According to DFT (PBEsol), the (110) surface of Ti3IrCo2 (P4/mmm) (8.3 Å thick film) (remark: doubtful) has a largest spin moment on one atom of 0.000 μB and a spin polarisation near the Fermi level of -0.10 %. At the DFT-LDA level, a (001)-oriented film of RhAsTe (thickness: approx. 12 Å) shows an ionization energy of 5.00 eV. According to DFT (PBEsol), the (110) surface of Ti2CO (I41/amd) (6.0 Å film) has a density of states within about 0.2 eV of the Fermi level of 0.571 states/eV per atom. According to DFT (r2SCAN), the (100) surface of ZrAuCu (I4mm) (5.1 Å thick film) has a mean distance to the nearest neighbour of 2.705 Å, a distance between the film's outermost nuclei of 3.424 Å and a shortest distance between two atoms of 2.690 Å. At the DD-r²SCANH level, a neutral Po-on-Pb antisite in lead polonide (Fm-3m) (32-atom host supercell) (remark: doubtful) shows a net spin moment of the cell of 2 μB and a largest spin moment on one atom of 0.519 μB. At the HSEsol level, Si substituting for Ti in Ti3InN (Pm-3m) (1 in 24) (remark: doubtful: the moment doesn't fit the electron count, so bands are partly filled on this k-mesh) shows a theoretical gap between filled and empty levels of 0.000 eV, a net spin moment of the cell of 3.75 μB and a largest spin moment on one atom of 0.582 μB. According to SevenNet-l3i5 (machine-learned potential), the (110) surface of neptunium diantimonide (Cmce) (4.3 Å thick film) has a surface energy of 0.47 J/m2. At the TASK level, Sc5Ni4Zn (P4/mmm) shows a density of states within about 0.2 eV of the Fermi level of 0.627 states/eV per atom.